Simulation summary

crystal & space group & case & functional & κ$_L$ along a in a single 100 nm grain [W/mK] & lattice thermal conductivity κ$_L$ of an individual 100 nm crystallite along the b axis [W/mK] & lattice thermal conductivity along the c axis within a single 100 nm grain [W/mK] \\
\hline
LaZrO2N & Pnma & at 600 K & DFT (r2SCAN) & 1.7 & 2.2 & 1.8 \\
Ca4Bi2Te & I-42d & at 300 K & r²SCAN+rVV10 & 1.0 & 1.0 & 1.1 \\
AgSbTeO$_6$ & P-31c & at 600 K & DFT (r2SCAN) & 2.6 & 2.6 & 0.54 \\
KNiP3O9 & R3 & at 600 K & r²SCAN+U & 1.2 & 1.2 & 2.5 \\